We ran HSE06 on r²SCAN geometries on an O atom (bonded to 1 Ga and 2 Zn; 2.35 Å from the defect) at an O vacancy holding two H (charge 0; as two H on metals; the missing O was bonded to 2 Ga and 2 Zn; nearest metals Zn at 1.7 Å, Ga at 2.0 Å, Ga at 2.2 Å, Zn at 2.4 Å and Zn at 3.5 Å) in amorphous gallium zinc oxide with an atomic Ga:Zn ratio of 2:1 (remark: such values missed their lab check; a learned potential made the glass) and found that its ¹⁷O quadrupolar coupling constant C_Q is 6.00 MHz.